{"formula": "bare Ru(0001) surface relative to amorphous HfO2 with 6.7 OH nm⁻²", "case": "initial uptake of tetrakis(tert-butoxo)hafnium after the inhibitor bis(dimethylamino)dimethylsilane (100 Pa; a layer with a one-molecule gap in each cell wherever it stays), under 10 Pa of precursor", "xc": "transition-state theory on rev-vdW-DF2//r2SCAN+rVV10 (no better than guessing on published processes)", "remark": "this method missed its lab check on sticking probabilities; first steps on ideal surfaces, not a film's selectivity; one patch of a glass that a learned potential made; this approach missed its lab check on selectivity; uptake on HfO2 is rough; uptake on Ru(0001) may be too high", "orders of magnitude by which uptake on Ru(0001) is faster than on HfO2 at 150 °C": 1.0, "orders of magnitude by which uptake on Ru(0001) is faster than on HfO2 at 250 °C": 1.1, "orders of magnitude by which uptake on Ru(0001) is faster than on HfO2 at 350 °C": 1.2}